crystal & symmetry & case & method & substitutional energy [eV] \\
\hline
cubic ScIrRh$_{6}$ & Fm$\bar{3}$m & Zr-for-Sc substitution (Zr$_{Sc}$), on 1 of 4 sublattice sites & r2SCAN & 0.08 \\